When Mn2FeGa in P4/mmm is calculated with DFT (r2SCAN) (remark: doubtful: it relaxed to a cell whose proportions differ from the given one's by over 8%), the elastic constant C12 is 95.38 GPa, the elastic constant C13 is 105.5 GPa, the elastic constant C33 is 166.7 GPa, the elastic constant C44 is 120.0 GPa, the largest spin moment on one atom is 3.475 μB and the Poisson's ratio (Hill average) is 0.258.
We ran DFT-PBEsol on MoMn2Pt in P4/mmm and found that its elastic constant C12 is 211.9 GPa, its elastic constant C13 is 203.9 GPa, its elastic constant C33 is 386.2 GPa, its elastic constant C44 is 204.3 GPa, its largest spin moment on one atom is 1.219 μB and its Poisson's ratio (Hill average) is 0.268.